Computed values

unsupported (001) nanosheet comprising 6 cationic layers of m-Hf0.5Zr0.5O2 (P21/c), Hf and Zr in alternate planes, with 1 HCl taken up on each face per 27 Å² cell by one-shot HSE06 on r²SCAN+rVV10 orbitals and geometries (remark: not checked against measurements; sensitive to the arrangement of H; the k-mesh can miss a band edge) => ionisation potential referenced to the higher of the two faces' vacuum levels 8.40 eV, E_vac − E_VBM at the surface with the lower E_vac 7.73 eV, E_vac − E_CBM at the surface with the higher vacuum level 3.27 eV, E_vac − E_CBM on the side where the vacuum level is lower 2.60 eV, calculated E_gap (counting any surface states) 5.13 eV
gaseous TaCl4(OCH2CF3), name: tetrachloro(2,2,2-trifluoroethoxo)tantalum by ωB97X-D3(BJ) => largest Cl–Ta–O bond angle 172 degrees
atomic Br adsorbed on Si-terminated ZrSi2(021) (axes c < a < b) by r²SCAN+rVV10//rev-vdW-DF2 (remark: the same calculation in rev-vdW-DF2 missed its lab check on binding energies) => ΔG_ads (harmonic approximation, 200 °C, 10 Pa) -2.60 eV, ΔG_ads (harmonic approximation, 300 °C, 10 Pa) -2.39 eV, ΔG_ads (harmonic approximation, 400 °C, 10 Pa) -2.19 eV
cubic molybdenum (Mo) [#229], under a constant hydrostatic pressure of 8 GPa, in tension along [100], other stresses relaxed, stress and strain counted from the hydrostatic state by DFT-r2SCAN => lowest vibrational frequency of a small supercell strained 12.5% in tension (rigid translations removed, imaginary shown as negative) 2.00 THz